compound; space group; theory; E_f [eV per atom]
Mg14ZnAl; Amm2; r2SCAN; 0.01
TlFr4SbCl12; #123; r²SCAN+rVV10; -1.65